DFT results

FeGd$_3$O$_6$ (space group #36) was studied in derived from displacements and Berry phases for the dielectric response (r²SCAN+rVV10), where its frequency of the softest polar mode equals 112 cm^-1.